[HSE06 hybrid DFT] Si6SnC2Ge3 (Fmm2): directionally averaged hole effective mass (harmonic mean) = 0.393 mₑ, modulus of rigidity (Hill average) = 60.96 GPa, Hill Young's modulus EH = 151.9 GPa, highest Γ-point phonon frequency of the simulation cell = 720.1 cm^-1, alloy formation enthalpy from the Fmm2 parent compounds Si₂CGe and Si₂SnGe = 3.736 meV atom⁻¹, Poisson's ratio from the Hill-averaged bulk and shear moduli = 0.246
[DFT-LDA] ordered Rb₀.₅K₀.₅AuSe₀.₂₅S₀.₇₅ (Imm2): directionally averaged hole effective mass (harmonic mean) = 0.821 mₑ
[DFT (PBEsol)] NaAuS₃ (C2/c): directionally averaged hole effective mass (harmonic mean) = 1.236 mₑ
[vdW-DF3-opt2] Zn2Al2Se3Te2 (P-3m1): directionally averaged hole effective mass (harmonic mean) = 0.594 mₑ
[r2SCAN meta-GGA] GaAuO3 (Cmmm): directionally averaged hole effective mass (harmonic mean) = 1.815 mₑ, highest Γ-point phonon frequency of the simulation cell = 794.8 cm^-1
[MN15-L] K2NaTa3O9 (P-3m1) (remark: doubtful): directionally averaged hole effective mass (harmonic mean) = 1.457 mₑ
[HSE06 hybrid DFT] RbKLiAs (P21/m) (remark: doubtful): directionally averaged hole effective mass (harmonic mean) = 3.217 mₑ
[r2SCAN meta-GGA] ZnZrPbO5 (P-1) (remark: doubtful): directionally averaged hole effective mass (harmonic mean) = 2.339 mₑ
[MVS] zinc tin trioxide (ZnSnO₃) (C2/m) (remark: doubtful): directionally averaged hole effective mass (harmonic mean) = 2.519 mₑ
[DFT (PBEsol)] LiScTe₂ (R-3m): directionally averaged hole effective mass (harmonic mean) = 0.262 mₑ, modulus of rigidity (Hill average) = 24.56 GPa, Hill Young's modulus EH = 60.88 GPa, elastic constant C11 = 81.51 GPa, elastic constant C12 = 21.81 GPa
[DFT (PBEsol)] ordered Sr₀.₈Ca₀.₂O (I4/m): directionally averaged hole effective mass (harmonic mean) = 0.828 mₑ, modulus of rigidity (Hill average) = 62.13 GPa, Hill Young's modulus EH = 153.5 GPa, elastic constant C11 = 185.7 GPa, elastic constant C12 = 55.19 GPa, elastic constant C13 = 50.31 GPa
[r²SCAN+rVV10] CdBe₆S₇ (R3m): directionally averaged hole effective mass (harmonic mean) = 0.740 mₑ
[MS-B86bl] TiMnSn₂O₈ (Immm): directionally averaged hole effective mass (harmonic mean) = 1.592 mₑ, max. atomic spin moment ms = 2.775 μB
[r2SCAN meta-GGA] Na₂SnMg₂Te₄ (C2/m): directionally averaged hole effective mass (harmonic mean) = 0.429 mₑ
[BEEF-vdW] Pb₂P₂Te₅ (P-3m1) (remark: doubtful: the gap is so narrow that the bands may be inverted): directionally averaged hole effective mass (harmonic mean) = 0.176 mₑ
[TM] ZnAl₂SnN₄ (I-4): directionally averaged hole effective mass (harmonic mean) = 0.545 mₑ
[r²SCAN+D3(BJ)] TeAsBr (P3m1): directionally averaged hole effective mass (harmonic mean) = 0.671 mₑ
[DFT (PBEsol)] K₂GaCl₅ (I4mm) (remark: doubtful): directionally averaged hole effective mass (harmonic mean) = 2.372 mₑ
[DFT-LDA] Tl₂BiOF₅ (I4mm): directionally averaged hole effective mass (harmonic mean) = 0.988 mₑ
[DFT-LDA] Al₄TiSnO₁₀ (Amm2) (remark: doubtful): directionally averaged hole effective mass (harmonic mean) = 1.338 mₑ
[optPBE-vdW] CaZrTeO₆ (P312) (remark: doubtful): directionally averaged hole effective mass (harmonic mean) = 5.594 mₑ
[optB88-vdW] SrIn₂Se₄ (I422): directionally averaged hole effective mass (harmonic mean) = 0.714 mₑ, modulus of rigidity (Hill average) = 16.68 GPa, Hill Young's modulus EH = 42.29 GPa, elastic constant C11 = 44.17 GPa, elastic constant C12 = 21.95 GPa
[GLLB-SC] thallium hafnium bromide (Tl₂HfBr₆) (C2/m): directionally averaged hole effective mass (harmonic mean) = 1.809 mₑ
[DFT (PBEsol)] Ba₄SeSH₄ (Cmmm) (remark: doubtful): directionally averaged hole effective mass (harmonic mean) = 1.431 mₑ
[r²SCAN+D3(BJ)] NbS₂H (R3m): directionally averaged hole effective mass (harmonic mean) = 0.932 mₑ
[r2SCAN meta-GGA] Ca2MgAl6C6 (P-31m): directionally averaged hole effective mass (harmonic mean) = 0.503 mₑ, highest Γ-point phonon frequency of the simulation cell = 709.6 cm^-1, alloy formation enthalpy from the P-3m1 parent compounds MgAl₂C₂ and CaAl₂C₂ = 16.96 meV atom⁻¹
[DFT (PBEsol)] FrTl₂NbSeS₃ (Cm): directionally averaged hole effective mass (harmonic mean) = 0.580 mₑ, modulus of rigidity (Hill average) = 6.89 GPa, Hill Young's modulus EH = 17.48 GPa, highest Γ-point phonon frequency of the simulation cell = 430.3 cm^-1, alloy formation enthalpy from the I-42m parent compounds FrTl₂NbS₄ and FrTl₂NbSe₄ = -8.172 meV atom⁻¹, Poisson's ratio from the Hill-averaged bulk and shear moduli = 0.268
[TASK] CSi₉ (I-4): directionally averaged hole effective mass (harmonic mean) = 0.325 mₑ
[DFT (PBEsol)] CaMnSe₂O₈ (C2/m) (remark: doubtful): directionally averaged hole effective mass (harmonic mean) = 3.248 mₑ
[r2SCAN meta-GGA] Ta₂RuNiSn₂ (I-42d): directionally averaged hole effective mass (harmonic mean) = 0.539 mₑ
[mTASK] MgTiRhTl (F-43m) (remark: doubtful): directionally averaged hole effective mass (harmonic mean) = 0.727 mₑ
[r2SCAN meta-GGA] ZrAuAl (F-43m) (remark: doubtful: two programs disagree under PBEsol): directionally averaged hole effective mass (harmonic mean) = 0.302 mₑ